PBEsol+SOC gives RbY2TlS4 (P-6m2) a calculated lowest direct bandgap of 2.553 eV.
r2SCAN meta-GGA gives Cu2Ti (No. 63) an average volume per atom of 13.1 Å³ per atom.